First-principles data

Within r²SCAN, a (111)-oriented surface of Ru2P (space group #225) (thickness t = 12.7 Å) is found to have a surface energy of 1.90 J/m^2. Within r²SCAN, a (001)-oriented surface of ε-FeSi-type NiSi (thickness t = 6.7 Å) is found to have a surface energy of 0.95 J/m^2. A (001)-oriented surface of SnCu2Ag (space group #63) (thickness t = 4.4 Å) was studied in BLYP (remark: doubtful: it includes the strain energy of another functional's geometry), where its surface energy equals 0.34 J/m^2. Within r²SCAN, a (0001)-oriented surface of C40 NbSi2 (thickness t = 4.4 Å) is found to have a surface energy of 2.24 J/m^2. The (10-10) surface of YIn2N3 (space group P-3m1) (8.9 Å film) was studied in PBE, where its surface energy equals 2.15 J/m^2. Within PBE, a (11-20)-oriented surface of ordered Ga0.5Al0.5N (space group #160) (thickness t = 9.4 Å) (remark: doubtful: it includes the strain energy of another functional's geometry) is found to have a surface energy of 2.06 J/m^2. A (11-20)-oriented surface of CuAg (space group #166) (thickness t = 5.5 Å) was studied in EAM (force field), where its surface energy equals 1.27 J/m^2. A (010)-oriented surface of α-ZrSi (space group #62) (thickness t = 5.7 Å) was studied in PBEsol (remark: doubtful: it includes the strain energy of another functional's geometry), where its surface energy equals 2.02 J/m^2. Within PBEsol, the (11-20) surface of Ca2N (space group R-3m) (7.1 Å film) is found to have a surface energy of 0.84 J/m^2. Within LDA, the (001) surface of B33 ZrNi (space group Cmcm) (10.2 Å film) (remark: doubtful: it includes the strain energy of another functional's geometry) is found to have a surface energy of 2.20 J/m^2. Within PET-OMat-S (machine-learned potential), a (001)-oriented surface of cubic Bi2Pt (thickness t = 10.1 Å) is found to have a surface energy of 0.35 J/m^2. A (100)-oriented surface of ordered Sc0.6In0.4N (space group #12) (thickness t = 14.0 Å) was studied in PBEsol, where its surface energy equals 2.92 J/m^2. Within PBE, a (100)-oriented surface of CdAl2 (space group #139) (thickness t = 10.6 Å) is found to have a surface energy of 0.64 J/m^2. A (010)-oriented surface of Al5Mg (space group #12) (thickness t = 7.3 Å) was studied in MEAM (force field), where its surface energy equals 0.79 J/m^2. The (100) surface of NaFeAs (space group P4/nmm) (9.7 Å film) was studied in PBE (remark: doubtful: it includes the strain energy of another functional's geometry), where its surface energy equals 0.98 J/m^2. The (111) surface of NiSi2 (space group Fm-3m) (9.4 Å film) was studied in LDA (VWN) (remark: doubtful: it includes the strain energy of another functional's geometry), where its surface energy equals 1.28 J/m^2.